compound & space group & case & method & remark & result \\
\hline
WPt$_{2}$Ni & Pmmm & - & r²SCAN & - & N(E) within ~0.2 eV of E$_{F}$ 0.672 states/eV per atom; average Fermi velocity 4.990 10⁵ m/s; ħω_p (directional average) 6.080 eV; directionally averaged resistivity–mean free path product 7.631 10⁻¹⁶ Ω m² \\
W$_{5}$Cr & P4/mmm & fixed V$_{5}$Cr cell & r²SCAN+rVV10 & - & N(E) within ~0.2 eV of E$_{F}$ 0.453 states/eV per atom \\
HfTiMoNi & P4mm & - & LDA & - & N(E) within ~0.2 eV of E$_{F}$ 0.846 states/eV per atom \\
CuAl & Cmme & - & HSE06 & doubtful & N(E) within ~0.2 eV of E$_{F}$ 0.197 states/eV per atom \\
NiCuGa & Amm2 & - & AM05 & - & N(E) within ~0.2 eV of E$_{F}$ 0.380 states/eV per atom \\
MoNb$_{3}$C$_{2}$N$_{2}$ & P4/mmm & - & rev-vdW-DF2 & - & N(E) within ~0.2 eV of E$_{F}$ 0.445 states/eV per atom \\
Hf$_{2}$AlSi$_{2}$ & Immm & (010) plane strained biaxially by -1.6% & LDA & - & N(E) within ~0.2 eV of E$_{F}$ 0.395 states/eV per atom \\
Rh2ZnB2 & I4/mmm, No. 139 & - & LDA & - & N(E) within ~0.2 eV of E$_{F}$ 0.238 states/eV per atom \\
CV$_{2}$ & P$\bar{3}$m1 & shear strain of +3.6% between the [0001] and [1$\bar{1}$00] directions & HSE06 & - & N(E) within ~0.2 eV of E$_{F}$ 0.290 states/eV per atom; average Fermi velocity 2.934 10⁵ m/s; strain energy 1.653 meV/atom; stress in shear 1.556 GPa \\
Mo$_{3}$Ru$_{2}$Cu & P4/mmm & - & rev-vdW-DF2 & - & N(E) within ~0.2 eV of E$_{F}$ 0.943 states/eV per atom \\
V2Ni3 & I4/mmm & - & r²SCAN & - & N(E) within ~0.2 eV of E$_{F}$ 0.959 states/eV per atom \\
V$_{3}$Ru & Immm & - & LDA & - & N(E) within ~0.2 eV of E$_{F}$ 0.668 states/eV per atom; average Fermi velocity 4.349 10⁵ m/s \\
Ir$_{3}$Zn & P$\bar{6}$m2 & fixed Co$_{3}$Zn cell & r²SCAN+rVV10 & - & N(E) within ~0.2 eV of E$_{F}$ 0.642 states/eV per atom; average Fermi velocity 5.529 10⁵ m/s \\
Ta3Cu & P4/mmm & - & r²SCAN & - & N(E) within ~0.2 eV of E$_{F}$ 0.891 states/eV per atom; average Fermi velocity 3.646 10⁵ m/s \\
LaRh$_{2}$AsP & I4mm & - & PBEsol & - & N(E) within ~0.2 eV of E$_{F}$ 0.731 states/eV per atom; arithmetic mean of the Voigt and Reuss shear moduli 44.00 GPa; Hill Young's modulus E$_{H}$ 116.8 GPa; C$_{11}$ 230.8 GPa; C$_{12}$ 89.57 GPa; C$_{13}$ 94.28 GPa \\
ordered GaTe$_{0.5}$Se$_{0.5}$ & R$\bar{3}$m & shear strain of +4.5% between the [11$\bar{2}$0] and [1$\bar{1}$00] directions & r²SCAN & - & N(E) within ~0.2 eV of E$_{F}$ 0.401 states/eV per atom; average Fermi velocity 9.266 10⁵ m/s; strain energy 4.002 meV/atom; stress in shear 1.120 GPa \\